Experiment gives CdAl2S4 (I-4) a band gap of 4.2 eV (tetragonal, approximate).
Q: What does HSE give for defect chalcopyrite cadmium aluminum sulfide [I-4, #82]?
A: The calculated minimum vertical gap between the valence and conduction bands is 4.00 eV.

Task: estimate the r²SCAN+U result for WSi2O6 [C2/c, #15].
Answer: calculated minimum vertical gap between the valence and conduction bands 1.93 eV and calculated electronic band gap Eg with SOC included 1.95 eV